Compound & Space group & Case & Functional & Remark & E − E(nonmagnetic) per 5-atom cell [eV] \\
\hline
TaP & I41md & free-standing 0.57 nm thick (001) film, 4 atomic layers, unlike faces with the top one Ta-terminated, with 9 H atoms/nm² adsorbed in an ordered layer on the top face, in a competing spin state with moments of up to 0.17 μB that sum to 0.21 μB & RPBE on rescaled r²SCAN geometries & the relaxation wasn't fully converged; functionals differ widely on its moments & 0.00 \\